DFT results

## HoKSe2 (space group R-3m)
r2SCAN meta-GGA results
volume: 29 Å³/atom

## trigonal Ba₃Ga₃Si₂SbO₁₄ (space group P321)
r2SCAN meta-GGA results
volume: 14 Å³/atom

## tetragonal Lu₃Rh₂Pt (space group P4/mmm)
HSE06 hybrid DFT results
elastic constant C11: 92.59 GPa
elastic constant C12: 147.9 GPa
elastic constant C13: 143.8 GPa
elastic constant C33: 102.6 GPa
elastic constant C44: 48.67 GPa

## trigonal Ba₃Ca₂Nb₄O₁₅ (space group P3m1)
HSE06 hybrid DFT results
density: 5.585 g/cm³
mean distance to the nearest neighbour: 2.051 Å
lattice constant a: 5.708 Å
lattice constant c: 11.63 Å

## cubic V₆RhGa (space group Pm-3), -0.75% biaxial strain in the (110) plane
DFT (PBEsol) results
theoretical band gap: 0.0 eV

## NaAlAs (space group C2/m)
PET-MAD-S 1.6 (machine-learned potential) results
volume: 22 Å³/atom

## trigonal Ga₂B₆N₅P₃ (space group P3m1), on the lattice of Al2B6N5P3
DFT (PBEsol) results
theoretical band gap: 0.2 eV

## cubic NiAlSn (space group F-43m), on the lattice of NiAlGe
MACE-MPA-0 (machine-learned potential) results
longitudinal speed of sound in a polycrystal: 6.253 km/s
transverse speed of sound in a polycrystal: 2.928 km/s
elastic Debye temperature: 396.6 K

## orthorhombic Au₉CuAg₂ (space group Cmmm), at 16 GPa
r2SCAN meta-GGA results
volume: 16 Å³/atom

## tetragonal Co₂PtPd (space group P4/mmm), +1% uniaxial strain along [001], other dimensions held
HSE06 hybrid DFT results
theoretical band gap: 0.0 eV

## Na2YAsO4 (space group P2/m)
OFR2 results
hole mass (harmonic mean over directions): 1.010 m_e

## tetragonal Fe₆CoPt₂Ni (space group P4mm), at 2.5 GPa
r2SCAN meta-GGA results
change in volume: -1.194 %

## monoclinic Li₄Sc₃InTe₈ (space group C2/m)
r2SCAN meta-GGA results
volume: 26 Å³/atom

## wurtzite zinc(II) oxide (space group P6₃mc), +0.75% shear strain between [11-20] and [1-100]
r2SCAN meta-GGA results
electron effective mass: 0.19 m_e
experiment: unstrained ZnO (wurtzite, P63mc): electron mass = 0.24 m_e

## orthorhombic CdZnTe₂ (space group Amm2)
r2SCAN+D3(BJ) results
volume: 27 Å³/atom

## cubic RhPtAgAl (space group F-43m), at 10 GPa
HSE06 hybrid DFT results
theoretical band gap: 0.0 eV

## orthorhombic TlInCuCl₂Br₂ (space group Cmcm)
r2SCAN meta-GGA results
density of states within about 0.4 eV of the Fermi level: 0.419 states/eV per atom

## tetragonal Hg₄SSe₂Te (space group P4mm)
DFT (PBEsol) results
density of states within about 0.2 eV of the Fermi level: 0.517 states/eV per atom
shear modulus (Hill average): 19.74 GPa
Young's modulus (Hill average): 53.64 GPa
elastic constant C11: 94.97 GPa
elastic constant C12: 58.56 GPa
elastic constant C13: 47.45 GPa

## monoclinic Sr₂IrCd₂ (space group C2/m)
MACE-MPA-0 (machine-learned potential) results
lowest optical phonon at the zone centre (negative if imaginary): 33.79 cm⁻¹

## rhombohedral Ru₃Cu₂ (space group R-3m)
HSE06 hybrid DFT results
volume: 13 Å³/atom

## orthorhombic TaCo₂B₄ (space group Immm)
SevenNet-0 (machine-learned potential) results
bulk modulus: 271 GPa

## monoclinic C₃H₆WN₂O₆ (space group P2₁/m)
MS1 results
theoretical smallest direct gap: 3.770 eV

## orthorhombic GeSb₂S₂Te₂ (space group Imm2)
PET-OMAD-S (machine-learned potential) results
formation energy: -0.1 eV/atom

## Hf2Pt2S3Se5 (space group P3m1)
GLLB-SC results
hole mass (harmonic mean over directions): 1.684 m_e